DFT results

PdNi2Se2 (C2/m, #12), substitutional aluminum on the nickel site, substitution level 1/16 / DFT-HSE06 / D(E) averaged from about 0.4 eV below to about 0.4 eV above E_F: 0.467 states/eV per atom
LaBiO2Se (P21/m), (110) surface, 10.3 Å film / TASK / conduction band minimum below the vacuum level: 2.07 eV
CsCaI3 (R-3c), Se substituting for I, 1 in 18 / DFT-HSE06 / avg. dopant–NN distance (2 neighbors): 2.898 Å
Ga3Al5P4As4 (R3m, #160), neutral missing phosphorus atom (site 3 of 4), 48-atom simulation cell, with respect to the elemental phases / DFT-r2SCAN / ΔE_f: 4.00 eV
Sc6Au5Ag, thin (010)-oriented layer, thickness ≈ 7 Å, indexed as {110} in the underlying cubic cell, Li substituted for the outermost Au / DFT-HSE06 / theoretical E_g: 0.00 eV
CuC4NH3I (P-1, #2), two-dimensional (2D) nanosheet, 1 ML / r2SCAN+D3(BJ) / ΔE_f: -0.08 eV/atom
SrAg2GaS4 (I-42m, #121), (100) slab, slab thickness = 16.8 Å / DFT-PBEsol / workfunction: 5.99 eV
PbCdBr2I2 (C2/m, #12), two-dimensional (2D) nanosheet, 1 ML / r2SCAN+rVV10 (remark: doubtful: it includes the strain energy of another functional's geometry) / ΔE_f: -1.04 eV/atom
Mg3Cd3Zn2O8 (C2/m, #12), neutral missing oxygen atom (site 3 of 4), 32-atom supercell / DFT-HSE06 / mean outward NN displacement Δr around the defect: -0.010 Å / maximum atomic displacement in the host lattice: 0.221 Å
La3Rh2In3 (P-1, #2), neutral missing rhodium atom, 32-atom simulation cell, with respect to the elemental phases / DFT-r2SCAN / ΔE_f: 1.58 eV
Hf4C2AsS (P-6m2) / optB88-vdW (remark: doubtful: it includes the strain energy of another functional's geometry) / ΔE_f: -1.34 eV/atom
Cd2Zn2STe3 (Pm), neutral Te-on-Cd antisite (next to 1 S and 3 Te), 32-atom cell, from the pure elements / vdW-DF-C09 (remark: doubtful: it includes the strain energy of another functional's geometry) / ΔE_f: 2.46 eV
NaAu3TiTe4 (P-43m, #215) / PBEsol+U / Hill-averaged shear modulus G_H: 3.95 GPa / VRH-averaged elastic modulus E: 11.47 GPa / elastic stiffness coefficient c11: 52.72 GPa / elastic stiffness coefficient c12: 34.57 GPa
NiBi3 (Pnma), (010) surface, 10.2 Å film / DFT-HSE06 / D(E) averaged from about 0.2 eV below to about 0.2 eV above E_F: 0.253 states/eV per atom
Li2InSbSe4 (I-4m2, #119) / DFT-r2SCAN / average volume per atom: 22.3 A^3/atom
rock salt AmP, (110) slab, slab thickness = 11.9 Å / HISS (remark: doubtful: it includes the strain energy of another functional's geometry) / surface energy: -0.22 J/m^2
ordered InAs0.5Sb0.5 (I-42d, #122), substitutional phosphorus on the arsenic site, substitution level 1/8 / SevenNet-l3i5 (machine-learned potential) / substitution energy E_sub: -0.03 eV
LiYPo2 (R-3m, #166), neutral missing lithium atom, 28-atom simulation cell, with respect to the elemental phases / SCAN (remark: doubtful: it includes the strain energy of another functional's geometry) / ΔE_f: 1.94 eV
GeAl2O4 (Ama2, #40), neutral missing oxygen atom (site 3 of 3), 42-atom simulation cell, with respect to the elemental phases / SOGGA (remark: doubtful: it includes the strain energy of another functional's geometry) / ΔE_f: 5.89 eV
TaPd14Cu (P4/mmm, #123) / DFT-r2SCAN / lattice constant a: 5.546 Å / unit-cell parameter c: 7.718 Å
Mg2BiO4 (I4_1/amd, #141), neutral missing oxygen atom, 28-atom simulation cell, with respect to the elemental phases / DFT-HSE06 (remark: doubtful: it includes the strain energy of another functional's geometry) / ΔE_f: 0.55 eV
HgSb2 (I4_1/amd, #141), (110) slab, slab thickness = 10.3 Å / HSE12s / workfunction: 4.54 eV
Mg2ZnO3 (Cmmm, #65), (010) slab, slab thickness = 6.4 Å / DFT-HSE06 / surface energy: 0.83 J/m^2
PbSnPo2 (R-3m), (10-10) surface, 8.0 Å film / DFT-HSE06 / mean nearest-neighbour (NN) spacing: 3.074 Å / separation of the film's two opposite outermost atomic planes: 7.114 Å / shortest interatomic distance: 3.006 Å
Cr3Si-type Mo3Sn / optB88-vdW / D(E) averaged from about 0.4 eV below to about 0.4 eV above E_F: 0.584 states/eV per atom
SrCaInN (Cmcm, #63), substitutional barium on the calcium site, substitution level 1/8 / DFT-r2SCAN / substitution energy E_sub: 1.04 eV
Cd3ZnSTeSe2 (Amm2) / DFT-HSE06 / hole effective mass m_h* harmonically averaged over directions: 0.281 mₑ / mixing enthalpy with respect to Amm2 Cd3ZnSTe3 and Amm2 Cd3ZnSSe3: 25.07 meV atom⁻¹
Mg2YPd4Al (R-3m, #166), substitutional lanthanum on the yttrium site, substitution level 1/4 / MS-PBEl / D(E) averaged from about 0.4 eV below to about 0.4 eV above E_F: 0.411 states/eV per atom
Pt3TeS5 (Cm, #8) / OFR2 / D(E) averaged from about 0.2 eV below to about 0.2 eV above E_F: 0.077 states/eV per atom
Fe2Pt (Fd-3m, #227), neutral missing iron atom, in the platinum-rich limit, using a cell of 24 atoms / DFT-r2SCAN / ΔE_f: 0.58 eV
Ti3AgS6 (R-3, #148) / DFT-r2SCAN / lattice constant a: 5.951 Å / unit-cell parameter c: 19.17 Å / theoretical density: 3.760 g/cm³ / mean nearest-neighbour (NN) spacing: 2.447 Å / shortest interatomic distance: 2.420 Å
ZrPtGe (P6_3mc, #186) / SevenNet-0 (machine-learned potential) / Hill-averaged shear modulus G_H: 22.64 GPa / VRH-averaged elastic modulus E: 64.06 GPa / elastic stiffness coefficient c11: 181.0 GPa / elastic stiffness coefficient c12: 152.9 GPa / elastic stiffness coefficient c13: 100.1 GPa / elastic stiffness coefficient c33: 122.8 GPa